## AlIn3Se4, Sn substituting for In (site 2 of 3) in a sheet, 1 in 9
r2SCAN results
remark: doubtful
electron affinity: 4.37 eV

## hexagonal MnZnO2 (P-6m2, hexagonal)
rigid-ion Morse (force field) results
remark: not the ground state
volume: 11.9 Å³/atom

## CoPdSi2 (P21), (001) surface, 4.6 Å film
r2SCAN results
density of states within about 0.2 eV of the Fermi level: 0.486 states/eV per atom

## (001)-oriented Ni surface, 3.5 Å thick layer
PET-OMat-S (machine-learned potential) results
surface energy: 2.36 J/m2
measured: Ni (fcc, Fm-3m): mean surface energy 2.27 J/m² (value for 0 K)

## MgSnAs2 (R3m), (11-20) surface, 4.3 Å film
revPBE results
electron affinity: 3.92 eV

## (11-20)-oriented trigonal GaAlNP surface (P3m1, trigonal), 3.5 Å thick layer
r2SCAN results
ionization energy: 5.89 eV

## sinoite (Si2N2O), (110) face, 9.4 Å thick layer
HSE06@PBE results
ionization energy: 7.68 eV

## monoclinic Hf2ZrTiSi4 (Pm, monoclinic), neutral Hf vacancy defect (v_Hf) (site 1 of 2), 32 atoms per supercell, pure elements as reference
PET-OMat-S (machine-learned potential) results
defect formation energy: 3.44 eV

## L12 LaPb3 (Pm-3m)
r2SCAN+SOC results
density of states within about 0.4 eV of the Fermi level: 0.522 states/eV per atom

## tetragonal NiRu (P4/mmm, tetragonal)
PBEsol results
volume: 11.9 Å³/atom

## As2Se3 (C2/m), sheet, 1 layer
r2SCAN+rVV10 results
ionization energy: 5.29 eV

## (110)-oriented B3 ZnO surface, 9.8 Å thick layer
PBEsol+D3(BJ) results
electron affinity: 4.96 eV
measured: ZnO (wurtzite, P63mc): electron affinity 4.35 eV